DFT results

KCdBiCl₆ (112̄0) surface (P312), 10.4 Å film by GGA-PBEsol => conduction band minimum below the vacuum level 3.84 eV
SrAg₂GeS₄ (001) surface (I222), 11.4 Å film by LDA => conduction band minimum below the vacuum level 4.37 eV